Calculated properties

VPd$_2$/Ge (110) contact; r2SCAN with HSE06 band edges (remark: this method failed its lab check); n-type Schottky barrier 0.68 eV; p-type Schottky barrier -0.02 eV
Pm-3m ZrRu(110) on F-43m GaN(110); r2SCAN+rVV10 with HSE06 band edges (remark: this method failed a lab check: a barrier's change between two metals on one substrate); n-type Schottky barrier 0.08 eV; p-type Schottky barrier 2.93 eV
WB/O-terminated diamond (001) contact; r2SCAN with HSE06 band edges (remark: this method failed its lab check); n-type Schottky barrier 3.97 eV; p-type Schottky barrier 1.33 eV
P-421c Pd4Se(001) on I-4 Cu2ZnSnS4(100); r2SCAN+rVV10 with HSE06 band edges (remark: this method failed a lab check: a barrier's change between two metals on one substrate); n-type Schottky barrier 0.55 eV; p-type Schottky barrier 0.78 eV
Li/α-Ga$_2$O$_3$ (0001) contact; r2SCAN with HSE06 band edges (remark: this method failed its lab check); n-type Schottky barrier -0.19 eV; p-type Schottky barrier 4.81 eV
LaB6 on AlAs(110); r2SCAN with HSE06 band edges (remark: this method failed its lab check); n-type Schottky barrier 1.06 eV; p-type Schottky barrier 0.93 eV
PdGa$_5$/4H-SiC (000$\bar{1}$) contact; r2SCAN with HSE06 band edges (remark: this method failed its lab check); n-type Schottky barrier 2.40 eV; p-type Schottky barrier 0.73 eV
Pd$_2$Ge/Ge (110) contact; r2SCAN with HSE06 band edges; n-type Schottky barrier 0.58 eV; p-type Schottky barrier 0.07 eV